Calculated properties

compound & space group & system & theory & ∫(ρ↑ − ρ↓) dV over the atom's Voronoi cell [electrons] \\
\hline
monoclinic HfO2 & P21/c & La on Hf's site next to interstitial Li, charge +2, spin 1, about C1 symmetry, nucleus: Hf with 7 O at 2.01 to 2.38 Å and 1 Li at 2.78 Å, 3.96 Å from the atom with the most spin & PBEsol on HSE06 geometries & -0.009 \\
4H-SiC & P63mc & Nb on Si's site, 4H polytype, charge -1, spin 1, on the quasi-cubic site of Si, about C3v symmetry, nucleus: Si with 4 C at 1.88 to 1.90 Å, 4.52 Å from the atom with the most spin, mean of 3 alike & PBEsol on HSE06 geometries & 0.003 \\